compound & symmetry & case & theory & ionization potential [eV] \\
\hline
BaCu$_2$Sb$_2$Se$_6$(010) surface & P$\bar{1}$, #2 & 20.4 Å thick film & r2SCAN & 5.4 \\